We ran optB88-vdW on a two-dimensional structure of WMoSe4 (#51) (2-layer) and found that its ionization energy is 5.18 eV.
We ran LDA on the (11-20) surface of CdZnSe2 (R3m) (8.1 Å film) and found that its ionization energy is 5.87 eV.